MnKSbI6(11-20) surface in No. 149, 7.6-Å-thick slab by HISS → electron affinity χ 3.67 eV
WYN3(0 1 0) surface in No. 12, 3.6-Å-thick slab by r2SCAN meta-GGA → electron affinity χ 4.13 eV
aluminium monotelluride, freestanding sheet by WC → electron affinity χ 3.21 eV
BZrN2Cl(1 0 0) surface in No. 119, 5.9-Å-thick slab by r2SCAN meta-GGA → electron affinity χ 4.09 eV
stannite copper cadmium germanium sulfide(1 0 0) surface, 13.6-Å-thick slab by HSE06 hybrid DFT → electron affinity χ 4.97 eV
IrLiRb2H6(11-20) surface in No. 164, 8.9-Å-thick slab by r2SCAN meta-GGA → electron affinity χ 1.68 eV
Cs2CuAuI6 in I4/mmm, (100) surface, 16.1 Å film by GGA-PBEsol → electron affinity χ 4.95 eV
Ag2SrTe2(11-20) surface in No. 164, 6.9-Å-thick slab by r2SCAN meta-GGA → electron affinity χ 2.78 eV
Hg5BeTe6(0 1 0) surface in No. 8, 13.5-Å-thick slab by SCAN+rVV10 → electron affinity χ 4.47 eV
Sn3VSSe7 in No. 6, freestanding sheet, 2-layer by HISS (remark: doubtful: this k-mesh is coarse for a metal) → electron affinity χ 6.11 eV
MoWS3Se, neutral S-on-W antisite defect (S(W)) in a sheet, supercell size: 36 atoms by HSE06 hybrid DFT (remark: doubtful) → electron affinity χ 4.96 eV
caesium ozonide(0 0 1) surface in No. 14, 7.7-Å-thick slab by r2SCAN meta-GGA → electron affinity χ 3.42 eV
YTaIr2Sb2 in Pmn21, (010) surface, 9.0 Å film by DFT-LDA → electron affinity χ 3.27 eV
Cs2AgGaCl6 in Fm-3m, (110) surface, 7.2 Å film by r2SCAN meta-GGA → electron affinity χ 4.23 eV
LiCN4H2O, Si incorporated on the C sublattice (Si(C)) in a sheet, 1 in every 4 substituted by HISS (remark: doubtful) → electron affinity χ 1.35 eV
KPbF2Br in Cmcm, (100) surface, 8.9 Å film by vdW-DF-cx → electron affinity χ 2.06 eV
lithium chloride(11-20) surface in No. 194, 10.6-Å-thick slab by r2SCAN meta-GGA → electron affinity χ 1.33 eV
Cu2Ag2TeO6, (010) surface slab, ~9 Å thick, indexed on the ordered crystal's axes by r2SCAN meta-GGA (remark: not the ground state) → electron affinity χ 4.97 eV
Cd2Mg2Se3Te(11-20) surface in No. 160, 6.5-Å-thick slab by HSE06 hybrid DFT → electron affinity χ 3.42 eV
Ta2S3(1 1 0) surface in No. 11, 5.7-Å-thick slab by HSE06 hybrid DFT (remark: doubtful: this k-mesh is coarse for a metal) → electron affinity χ 4.34 eV
aluminium niobate(0 0 1) surface in No. 13, 12.2-Å-thick slab by DFT-LDA → electron affinity χ 4.23 eV
YScInN3 in Pmmn, (010) surface, 11.8 Å film by SCAN+rVV10 → electron affinity χ 2.49 eV
ScIn2N3 in Immm, (010) surface, 7.0 Å film by HSE06 hybrid DFT → electron affinity χ 3.05 eV
NiAg2Sr2O2Se2(1 0 0) surface in No. 139, 5.9-Å-thick slab by HSE06 hybrid DFT (remark: doubtful) → electron affinity χ 3.44 eV
BiCsSTe(11-20) surface in No. 160, 8.7-Å-thick slab by r2SCAN+D4 → electron affinity χ 2.26 eV
LaO2(0 1 0) surface in No. 12, 10.2-Å-thick slab by GGA-PBEsol → electron affinity χ 1.09 eV
Cu2TeCl6 in No. 148, freestanding sheet, 2-layer by DFT-LDA → electron affinity χ 4.57 eV
ordered Ga0.5Al0.5Bi(1 1 0) surface in No. 122, 9.0-Å-thick slab by GGA-PBEsol → electron affinity χ 3.84 eV
potassium dichloroiodate(I) in No. 15, (0 0 1) face, 8.7-Å-thick slab by GGA-PBEsol → electron affinity χ 3.93 eV
imiterite (HgAg2S2) in No. 14, (0 1 0) face, 7.9-Å-thick slab by r2SCAN meta-GGA → electron affinity χ 4.50 eV
InSbSe, freestanding sheet by HSE06 hybrid DFT (remark: doubtful) → electron affinity χ 3.62 eV
Fr2ScInCl6 in Fm-3m, (110) surface, 15.4 Å film by r2SCAN meta-GGA → electron affinity χ 3.02 eV